DFT results

formula & space group & experiment & theory & remark & result \\
\hline
triclinic AgCrF$_{6}$ & #2 & - & r²SCAN+U+rVV10 & - & band-gap shift per unit pressure -19.4 meV/GPa; calculated derivative of the band gap with respect to ln V 0.76 eV; calculated a$_{V}$ (lowest direct gap) 0.50 eV; slope of ln(magnetic moment) vs. ln(volume) -0.12; hydrostatic bulk modulus 39.3 GPa \\
trigonal La$_{3}$Zn$_{3}$Ge$_{2}$SbO$_{14}$ & #150 & - & r²SCAN & - & band-gap shift per unit pressure 12.3 meV/GPa; calculated derivative of the band gap with respect to ln V -1.43 eV; calculated a$_{V}$ (lowest direct gap) -1.01 eV; hydrostatic bulk modulus 116 GPa \\
CsSrVO4 & P21/m & - & r²SCAN & - & band-gap shift per unit pressure 0.3 meV/GPa; calculated derivative of the band gap with respect to ln V -0.01 eV; calculated a$_{V}$ (lowest direct gap) -0.43 eV; hydrostatic bulk modulus 26.1 GPa \\
(C10H6)(C8H4N2) & P-1 & - & r²SCAN+rVV10 & - & band-gap shift per unit pressure 13.4 meV/GPa; calculated derivative of the band gap with respect to ln V -0.14 eV; calculated a$_{V}$ (lowest direct gap) -0.01 eV; hydrostatic bulk modulus 10.2 GPa \\
cubic Ga$_{27}$As$_{26}$N & #216 & - & r²SCAN & - & band-gap shift per unit pressure 40.2 meV/GPa; calculated derivative of the band gap with respect to ln V -2.98 eV; hydrostatic bulk modulus 74.1 GPa \\
BaFe4LuO7 & P21, #4 & - & r²SCAN+U & - & band-gap shift per unit pressure -14.4 meV/GPa; calculated derivative of the band gap with respect to ln V 1.71 eV; slope of ln(magnetic moment) vs. ln(volume) 0.12; hydrostatic bulk modulus 119 GPa \\
monoclinic NiSn(SO$_{4}$)$_{2}$ & #12 & - & r²SCAN+U & - & band-gap shift per unit pressure -0.3 meV/GPa; calculated derivative of the band gap with respect to ln V 0.02 eV; calculated a$_{V}$ (lowest direct gap) 0.05 eV; slope of ln(magnetic moment) vs. ln(volume) 0.00; hydrostatic bulk modulus 56.3 GPa \\
rhombohedral AgInS$_{2}$ (silver indium sulfide) & #160 & AgInS2 (chalcopyrite, I-42d): bulk modulus 54.1 GPa & r²SCAN & - & band-gap shift per unit pressure 49.8 meV/GPa; calculated derivative of the band gap with respect to ln V -3.45 eV; calculated a$_{V}$ (lowest direct gap) -3.85 eV; hydrostatic bulk modulus 69.2 GPa \\
tetragonal CeSF (cerium fluorosulfide) & #129 & - & r²SCAN & - & band-gap shift per unit pressure -66.4 meV/GPa; calculated derivative of the band gap with respect to ln V 6.60 eV; calculated a$_{V}$ (lowest direct gap) 6.60 eV; slope of ln(magnetic moment) vs. ln(volume) 0.09; hydrostatic bulk modulus 99.4 GPa \\
orthorhombic C$_{5}$H$_{9}$N$_{2}$O$_{8}$Tb & #20 & - & r²SCAN+rVV10 & 4f levels left out & band-gap shift per unit pressure -17.8 meV/GPa; calculated derivative of the band gap with respect to ln V 0.72 eV; calculated a$_{V}$ (lowest direct gap) 0.37 eV; hydrostatic bulk modulus 40.5 GPa \\
orthorhombic CsMnCl$_{3}$·2H$_{2}$O & #54 & - & r²SCAN+U & - & band-gap shift per unit pressure 98.4 meV/GPa; calculated derivative of the band gap with respect to ln V -1.79 eV; calculated a$_{V}$ (lowest direct gap) -1.79 eV; slope of ln(magnetic moment) vs. ln(volume) 0.01; hydrostatic bulk modulus 18.2 GPa \\
orthorhombic perovskite zinc metagermanate & - & - & r²SCAN & - & band-gap shift per unit pressure 48.2 meV/GPa; calculated derivative of the band gap with respect to ln V -11.2 eV; calculated a$_{V}$ (lowest direct gap) -11.2 eV; hydrostatic bulk modulus 232 GPa \\
Ba2GdNbO6 & I4/m & - & r²SCAN & - & band-gap shift per unit pressure -3.5 meV/GPa; calculated derivative of the band gap with respect to ln V 0.48 eV; calculated a$_{V}$ (lowest direct gap) 0.34 eV; slope of ln(magnetic moment) vs. ln(volume) 0.02; hydrostatic bulk modulus 140 GPa \\
trigonal SrPtRhO$_{6}$ & #149 & - & r²SCAN & - & band-gap shift per unit pressure 0.4 meV/GPa; calculated derivative of the band gap with respect to ln V -0.04 eV; calculated a$_{V}$ (lowest direct gap) -0.08 eV; slope of ln(magnetic moment) vs. ln(volume) 0.19; hydrostatic bulk modulus 94.4 GPa \\
triclinic Ge$_{2}$B$_{2}$O$_{5}$ & #1 & - & r²SCAN & - & band-gap shift per unit pressure -28.5 meV/GPa; calculated derivative of the band gap with respect to ln V 1.34 eV; calculated a$_{V}$ (lowest direct gap) 1.72 eV; hydrostatic bulk modulus 47.0 GPa \\
3R-molybdenum sulfide selenide & - & - & r²SCAN+rVV10 & - & band-gap shift per unit pressure -92.9 meV/GPa; calculated derivative of the band gap with respect to ln V 3.66 eV; calculated a$_{V}$ (lowest direct gap) -0.93 eV; hydrostatic bulk modulus 39.4 GPa \\